DFT results

Task: estimate the Hartree-Fock result for Sn₂SiSe₃S (Cm) (Cm order with 33% unlike pairs) (remark: doubtful: it includes the strain energy of another functional's geometry).
Answer: relative energy vs. the Cm ordering with 56% heteroatomic pairs 19.11 meV/atom